Computed values

r2SCANh run on Mn2PdF6 (Cm, No. 8) finished: ΔEf = -2.5 eV atom⁻¹
r2SCAN+rVV10 run on Sb(BO3)(TeO3) (P21, No. 4) finished: ΔEf = -1.7 eV atom⁻¹
r2SCAN run on LiFe3AlSi3N8 (P-4) finished: ΔEf = -0.8 eV atom⁻¹
r2SCAN+rVV10 run on Li3Ti4PdPt3In3Sn (R3m) finished: ΔEf = -0.7 eV atom⁻¹
r2SCAN run on Ca7YPd8 (Pm-3m) finished: ΔEf = -0.7 eV atom⁻¹
HSE06 run on stannite-type CZGS finished: ΔEf = -0.6 eV atom⁻¹
r2SCAN+rVV10 run on ZnSnO2 (Cmc21) finished: ΔEf = -1.5 eV atom⁻¹
PBEsol run on Ti2W3Mo5Re4 (P4/mmm, No. 123) finished: ΔEf = -0.2 eV atom⁻¹
HSE06 run on Pb4HfTiO8 (P-4b2) finished: ΔEf = -2.1 eV atom⁻¹
r2SCAN+rVV10 run on K3C4S (P3m1, No. 156) finished: ΔEf = -0.5 eV atom⁻¹
r2SCAN run on Ti3W2ReSi12 (C222, No. 21) finished: ΔEf = -0.4 eV atom⁻¹
r2SCAN run on Ta2Mn3Si (P63/mmc) finished: ΔEf = -0.3 eV atom⁻¹